DFT results

* hexagonal STeY2 (P63/mmc): LAK D(E) averaged from about 0.2 eV below to about 0.2 eV above EF 0.282 states/eV per atom